First-principles data

Calculations on a single Zn adatom at an A-type step on Zn(0001) with transition-state theory on r2SCAN+rVV10 (remark: this method missed its lab check on barriers; the prefactor is assumed, and may be tenfold off; only a scale, as the barrier is under 3 kT) yield a rate per path of descending the step by exchange (250 °C) of 4.7e+10 s⁻¹ and a rate per path of descending the step by exchange (400 °C) of 8.8e+10 s⁻¹.